DFT results

Q: What does r²SCAN give for an O atom (bonded to 2 In and 1 Ga; 3.26 Å from the defect) at an O vacancy holding one H (charge +1; as H on metal; the missing O was bonded to 2 In and 1 Ga; nearest metals Ga at 1.7 Å, In at 2.2 Å, In at 2.3 Å, In at 3.6 Å and In at 3.7 Å) in amorphous In-Ga-O with In:Ga = 1:1 (remark: not checked against measurements; a learned potential made the glass; without the cell's charged background, about 0.2 eV higher per unit of positive charge; with the core hole its sign may differ)?
A: The initial-state chemical shift of the O 1s binding energy from its mean in the defect-free film is -0.33 eV and the O 1s binding energy shift in the initial-state approximation, relative to the same atom without the defect is -0.05 eV.

Q: What does HSE06-D3(BJ)//r²SCAN+rVV10 give for the etch step (*N)2SiF2 + COF2(g) → (*N)SiF3 + *N(COF) (COF2 breaking the Si-N back bond; once the site has reacted with 1 HF; the site also has a dative bond to *NH2) on β-Si$_{3}$N$_{4}$(0001) slab covered with 6.0 F/nm² and 6.0 NH/nm² (1.50 nm² slab model) (remark: not checked against measurements)?
A: The adsorption energy E$_{ads}$ before reaction (negative = exothermic) is -0.22 eV and the energy change on forming the product from the separated reactants is 0.41 eV.

Q: What does r²SCAN give for Lu-doped β-Ga$_{2}$O$_{3}$ (C2/m, 4.17% of Ga sites substituted, 1.6×10²¹ cm⁻³) (periodic supercell, dopant charge state q = 0, site next to 6 O, undoped r2SCAN cell parameters, site point group m, SOC not included) (remark: not checked against measurements)?
A: The number of free carriers per dopant atom in the host bands is 0.00.

Task: estimate the r²SCAN+rVV10//rev-vdW-DF2 result for the HCOOH* → CHOH* + O* step on the (10$\bar{1}$5) facet of Ru precovered with 1.2 DMBD per nm² (1.69 nm² cell, dmbd: 2,3-dimethylbutadiene) (remark: the same calculation in rev-vdW-DF2 missed its lab check on clean surfaces' barriers).
Answer: E$_{TS}$ − E(separately adsorbed products) 1.63 eV